DFT results

Q: What does r2SCAN+rVV10 give for Cd1 Se1 (space group P4$_{2}$/mnm, no. 136)?
A: The magnetic moment is 0.0 μB/atom.

Q: What does r2SCAN+U give for Fe1 Ga2 Mn1 O12 Rh4 (space group P$\bar{6}$m2, no. 187)?
A: The magnetisation with non-collinear order allowed is 0.00 T and the net moment per magnetic atom from an unconstrained noncollinear calculation is 0.00 μ_B.

Q: What does DFT (r2SCAN) give for Cr1 Mo2 Si2 (space group P4/mbm, no. 127)?
A: The largest site-resolved magnetic moment is 2.94 μ_B, the magnetic polarization J is 0.00 T, the abs((N_↑ − N_↓)/(N_↑ + N_↓)) at E$_{F}$ is 0.00 % and the lowest energy among non-FM spin configurations, referenced to FM is -140 meV per magnetic atom.

Q: What does r2SCAN+rVV10 give for the (110) surface of LiZnIn3Bi4 (space group P-42m)?
A: The E$_{surf}$ is 0.5 J/m².